First-principles data

HSE06 on r²SCAN geometries run on a-InGaZnO₄, Ga atom (bonded to 5 O; 3.94 Å from the defect) at an O vacancy holding one H (charge +1; as H on metal; the missing O was bonded to 1 Ga and 2 Zn; nearest metals Ga at 1.7 Å, Zn at 2.2 Å, Zn at 2.3 Å, Ga at 3.2 Å and Ga at 3.4 Å) (remark: such values missed their lab check; a learned potential made the glass) finished: ⁷¹Ga QCC (C_Q) = 26.5 MHz